compound, symmetry, case, functional, remark, result
Sm(SeO₃)Cl, Pnma, Zr_Sm center, HSE06 hybrid DFT, 4f levels left out, transition level above valence band (+1/-1) 3.89 eV; transition level below conduction band (+1/-1) 2.15 eV
HfZrO4, Pc, "Sr on Hf's site next to Y on Zr's site, an ordered alloy", HSE06 hybrid DFT, the host may rearrange around Sr_Hf–Y_Zr(+1), net spin moment (charge +1) 2 μB
Cu4CdZnSn2S8, P-42m, "F on S's site, site 4n at 0.26 0.26 0.14, in the growth that favours it most", r2SCAN with HSE06 band edges, -, formation energy with Fermi level in mid gap 1.03 eV
cubic Sc2O3, Ia-3, F on O's site next to a vacancy of O, r2SCAN meta-GGA, -, binding energy (positive if they attract) (F_O(+1) + v_O(+2) → F_O–v_O(+3)) -0.41 eV; binding energy (positive if they attract) (F_O(+1) + v_O(+1) → F_O–v_O(+2)) -0.21 eV; binding energy (positive if they attract) (F_O(+1) + v_O(0) → F_O–v_O(+1)) 0.02 eV; binding energy (positive if they attract) (F_O(0) + v_O(0) → F_O–v_O(0)) 0.25 eV; binding energy (positive if they attract) (F_O(-1) + v_O(0) → F_O–v_O(-1)) 0.21 eV
FeB-type HfSi, -, dilute solid solution of phosphorus, r2SCAN meta-GGA, it replaces Si; with a chemical potential of -0.93 eV for the replaced atom, heat of solution from its element -1.16 eV
(010) Rb₂RuO₄ surface, Pnma, "O termination above Rb₂RuO₂, from the bulk band edges", HSE06 hybrid DFT, -, electron affinity 2.9 eV
(0001) Sc₂CF₂ surface, R-3m, "F termination above Sc, from the bulk band edges", HSE06 hybrid DFT, -, ionization potential 5.2 eV
ordered Ga₀.₂Al₀.₈Sb, Imm2, "C_Sb center, site 4d at 0 0.3 0.75, in the growth that favours it most", r2SCAN+rVV10 with HSE06 band edges, -, formation energy with Fermi level at valence band top (charge 0) 2.05 eV; formation energy with Fermi level at valence band top (charge -1) 2.08 eV
CaMnF6, R-3, "(01-12) surface, ending in F over 2 F, from the bulk band edges", HSE06 hybrid DFT, -, ionization potential 11.1 eV
Ba₃Sn₂, P4₃2₁2, "Vac_Ba center, site 4a at 0.18 0.18 0, in the growth that favours it most", r2SCAN with HSE06 band edges, -, formation energy with Fermi level at valence band top (charge 0) 1.61 eV; formation energy with Fermi level at valence band top (charge -1) 1.66 eV; formation energy with Fermi level at valence band top (charge -2) 1.81 eV
zinc-blende GaP, -, "Ni_Ga center, in the growth that favours it most", r2SCAN with HSE06 band edges, further charges may be stable, formation energy with Fermi level in mid gap 1.20 eV
Pd5GaAs, P4/mmm, "(100) surface, ending in Pd2Ga over Pd3As", r2SCAN meta-GGA, -, work function 4.3 eV
monoclinic ZrO2, P21/c, Si on Zr's site next to interstitial H, PBE0, -, binding energy (positive if they attract) (Si_Zr(0) + H_i(+1) → Si_Zr–H_i(+1)) 0.76 eV; binding energy (positive if they attract) (Si_Zr(0) + H_i(-1) → Si_Zr–H_i(-1)) 1.75 eV
BaB₂Se₄, Cccm, "Vac_Ba center, in the growth that favours it most", r2SCAN+rVV10 with HSE06 band edges, -, formation energy with Fermi level at valence band top (charge 0) 2.08 eV; formation energy with Fermi level at valence band top (charge -1) 2.66 eV; formation energy with Fermi level at valence band top (charge -2) 3.51 eV
(111) Hf₃Zn₃N surface, Fd-3m, "N (out of Zn₃N) termination above Zn and, on the other side, 3 Zn (out of Zn₃N) termination above Zn", r2SCAN meta-GGA, -, mean surface energy 1.95 J/m²; mean tensile surface stress averaged over directions 0.2 N/m
Li₂SrGeS₄, I-42m, Co_Li center, r2SCAN with HSE06 band edges, -, emission width at 300 K (hole capture at charge 0) 0.35 eV
(10-11) Hf₂Ta₂Al₃ surface, P6/mmm, half a layer of Al termination above Ta, r2SCAN meta-GGA, -, work function 4.0 eV
AgTaO₃, R-3c, Cl_O center, r2SCAN with HSE06 band edges, further charges may be stable, transition level above valence band (+1/0) 3.37 eV; transition level below conduction band (+1/0) 0.00 eV
bixbyite In2O3, Ia-3, Zn on In's site, r2SCAN meta-GGA, the host may rearrange around Zn_In(+1), transition level above valence band (+1/0) 0.01 eV
BaCuSeF, P4/nmm, Mg on Cu's site, r2SCAN with HSE06 band edges, -, zero phonon line (hole capture at charge -1) 2.20 eV; relaxation energy (hole capture at charge -1) 0.69 eV; mean phonon energy (hole capture at charge -1) 19 meV; lower bound on the Huang Rhys factor (hole capture at charge -1) 36.4; classical barrier to nonradiative capture (hole capture at charge -1) 0.83 eV; emission peak if radiative (hole capture at charge -1) 1.51 eV
GaS₂, P-1, -, r2SCAN+rVV10, -, layer spacing in the crystal 4.87 Å; shortest contact between layers 3.39 Å
Cr₀.₅V₀.₅B, Cmcm, statistically disordered mixed crystal, r2SCAN meta-GGA, -, formation energy -0.7 eV/atom
(110) La₅RuSn₂ surface, Pbam, La termination above La and Sn, r2SCAN meta-GGA, -, work function 2.6 eV
cubic perovskite LaAlO₃, -, "neutral Vac_O center, O-rich", r2SCAN meta-GGA, -, unrelaxed formation energy 6.68 eV; change of net moment 0.0 μB
HfO2, Pca21, Sc on Hf's site next to Y on Hf's site, HSE06 hybrid DFT, the host may rearrange around Sc_Hf–Y_Hf(0), binding energy (positive if they attract) (Sc_Hf(0) + Y_Hf(0) → Sc_Hf–Y_Hf(0)) 0.60 eV
(10-10) MgZr₂C surface, P6₃/mmc, Mg (out of MgZr₂) termination above 2 Zr (out of MgZr₂) and 2 C, r2SCAN meta-GGA, -, surface energy 1.6 J/m2
zinc-blende CdTe, F-43m, Hᵢ center, r2SCAN meta-GGA, -, metastable transition level above valence band (0/-1) 0.56 eV
lithiotantite (LiTa₃O₈), -, -, r2SCAN meta-GGA, -, energy above hull 0.0 meV/atom; cohesive energy 7.06 eV/atom; density 8.20 g/cm³; formation energy with spin-orbit coupling -3.037 eV/atom
Pd6Si5, P21/m, "neutral Pd vacancy, site 2e at 0.02 0.25 0.07, Pd-rich", r2SCAN meta-GGA, -, formation energy 1.6 eV
C16H10Cl4O6Zn, P-1, "H vacancy, site 2i at 0.5 0.63 0.51", r2SCAN+rVV10 with HSE06 band edges, -, unpaired electrons (charge 0) 1; unpaired electrons (charge -1) 0.00
HgCd₂Te₃, Cmc2₁, Hᵢ center, r2SCAN+rVV10 with HSE06 band edges, further charges may be stable, transition level above valence band (+1/-1) 0.99 eV; transition level below conduction band (+1/-1) 0.07 eV
MnFe2Al3, Pmmm, "neutral Al vacancy, site 2t at 0.5 0.5 0.17, Al-rich", r2SCAN meta-GGA, -, formation energy 2.5 eV